1. FeNiPt in Cmcm, neutral Fe vacancy, Fe-rich: r2SCAN formation energy 1.51 eV
2. Hf5N2 in No. 15, neutral V_{N}, N-rich: r2SCAN formation energy 3.93 eV
3. ordered Sn0.125Ge0.875Te in No. 160, neutral V_{Ge}, Ge-rich: r²SCAN+rVV10 formation energy -0.16 eV
4. V2CaO4 in No. 70, neutral Vac_{V}, V-rich: r²SCAN+U formation energy 3.13 eV
5. Ra3Ge2Si2Se in No. 46, neutral V_{Se}, Se-rich: r²SCAN+rVV10 formation energy 4.65 eV
6. Chevrel-phase Mo3Se4, neutral V_{Se}, Se-rich: r2SCAN formation energy 2.61 eV
7. Pd6Zn2B in Fm-3m, neutral Zn vacancy, Zn-rich: r2SCAN formation energy 2.46 eV
8. MoTaN2 in No. 187, neutral V_{N}, N-rich: r2SCAN formation energy -0.05 eV
9. Zn2Cd9Hg9Te4S16 in No. 81, neutral V_{Hg}, Hg-rich: r²SCAN+rVV10 formation energy 0.96 eV
10. DyRuGeSi in P21/m, neutral Dy vacancy, Dy-rich: r2SCAN formation energy 3.98 eV
11. Ir2Tl2O7 pyrochlore, neutral V_{O}, O-rich: r2SCAN formation energy 0.34 eV
12. ZrPbO4 in No. 4, neutral V_{O}, O-rich: r2SCAN formation energy 2.03 eV